Within HSE06 hybrid DFT, S on N's site with added H near the interface of Al2O3 on GaN(0001) (4.1 Å into the GaN from interface 1, the Ga face, (0001), of GaN against Al2O3) (remark: one site in one model; not checked against measurements) is found to have a binding energy (positive if bound) relative to interstitial H 5.1 Å into the GaN (Fermi level at the CBM of GaN) of 0.61 eV.